DFT results

KTlCdSiS4 (#23) by PET-OMat-S+D3(BJ) (machine-learned potential) => incompressibility 33 GPa
MnAl2Ge (Cmcm), +3% biaxial strain in the (010) plane by DFT (PBEsol) => a-axis length 3.939 angstrom, unit-cell parameter b 7.225 angstrom, unit-cell parameter c 8.117 angstrom, crystallographic density Dx 5.220 g/cm³, average nearest-neighbor distance ⟨dNN⟩ 2.488 angstrom, shortest bond length from Al to its first coordination sphere 2.641 angstrom
In2Ga3P3Sb2 (R3m) by r2SCAN meta-GGA => formation enthalpy -0.3 eV atom⁻¹
K3AsP2 (#15) by r2SCAN meta-GGA => calculated Eg 0.7 eV
CrFeAl (I4mm) by r2SCAN-L (remark: doubtful: it includes the strain energy of another functional's geometry) => formation enthalpy -0.1 eV atom⁻¹
TiPtS4 (#109) by PBEsol+SOC => N(E) within ~0.4 eV of EF 0.542 states/eV per atom
NbCo2Sb (#225) by r2SCAN meta-GGA => formation enthalpy 0.0 eV atom⁻¹
Ag2SiSeTe2 (Cmc21), +0.8% biaxial strain in the (100) plane by PBE0 => calculated Eg 1.6 eV
KHSe (#11), keeping the RbHSe lattice by BEEF-vdW => shear modulus (VRH average) 3.95 GPa, isotropic Young's modulus in the Voigt–Reuss–Hill (VRH) scheme 9.77 GPa, νH 0.237, longitudinal wave velocity of the polycrystalline aggregate 2.355 km/s, speed of sound (shear waves, polycrystal) 1.382 km/s
AgAuCu3In (#164), P-3m1-type order, 0% pairs of dissimilar atoms by HISS => calculated Eg 0.0 eV
La3NbO7 (#63) by DFT (PBEsol) => formation enthalpy -3.4 eV atom⁻¹
Cs2RbRuF6 (#87) by PET-OMat-S (machine-learned potential) (remark: without LO-TO splitting) => ω_max(Γ) 511 cm⁻¹
Sr4N2FI (#166) by DFT (PBEsol) (remark: doubtful) => direction-averaged hole mass mh (harmonic mean) 3.597 m₀
Co2FeSi (#131) by DFT (PBEsol) => average volume per atom 11 Å^3/atom
Pb3CdS2Se2 (#160), -0.75% isotropic strain within the (11-20) plane by HSE06 hybrid DFT => calculated minimum direct band gap 1.002 eV, ΔE vs. the undeformed cell 0.817 meV per atom, mean biaxial stress (tension positive) -0.627 GPa
C16H10ZnN4S4 (#5), +1% isotropic strain within the (010) plane by HSE06+D3(BJ) => calculated Eg 3.6 eV